Calculated properties

| compound | space group | case | experiment | theory | result |
|---|---|---|---|---|---|
| NaNd2OsO6 | P21/c | - | - | r2SCAN meta-GGA | density 7.62 g/cm³; energy above competing phases -27 meV/atom |
| Pb2Ni2F15 | No. 1 | - | - | r2SCAN meta-GGA | density 5.44 g/cm³; energy above competing phases 78 meV/atom; cohesive energy 3.30 eV/atom |
| SrLaMnWO6 | No. 82 | - | - | r²SCAN+U | density 7.09 g/cm³; energy above competing phases 47 meV/atom |
| Ta4Pt5Si4 | No. 87 | - | - | GGA-PBE | density 14.94 g/cm³; energy above competing phases 88 meV/atom; cohesive energy 6.66 eV/atom; states at Fermi level 0.58 per eV per atom |
| K4MgTe3O12 | No. 1 | - | - | r2SCAN meta-GGA | density 4.11 g/cm³; energy above competing phases 31 meV/atom; cohesive energy 3.89 eV/atom |
| NaSrIrH6 | F-43m | - | - | r2SCAN meta-GGA | density 4.97 g/cm³; energy above competing phases -50 meV/atom; cohesive energy 3.32 eV/atom |
| KCuAlF6 | No. 113 | - | - | r2SCAN meta-GGA | density 3.45 g/cm³; energy above competing phases 46 meV/atom; cohesive energy 4.52 eV/atom |
| Cs3CoS3 | No. 15 | - | - | r2SCAN meta-GGA | density 3.57 g/cm³; cohesive energy 3.30 eV/atom |
| Mn2VO5 | C2/c | - | - | r²SCAN+U | density 4.06 g/cm³; energy above competing phases 35 meV/atom |
| BaSiO3 | No. 19 | - | density = 4.399 g/cm³ (orthorhombic, 298 K) | r2SCAN meta-GGA | density 4.41 g/cm³; energy above competing phases 15 meV/atom; cohesive energy 6.27 eV/atom |
| NdTlSb2 | Cmcm | no spin | - | r²SCAN+rVV10 | density 7.77 g/cm³; states at Fermi level 0.295 per eV per atom |
| YInS2 | R-3m | - | - | r²SCAN+rVV10 | density 4.39 g/cm³; energy above competing phases 65 meV/atom; cohesive energy 4.91 eV/atom |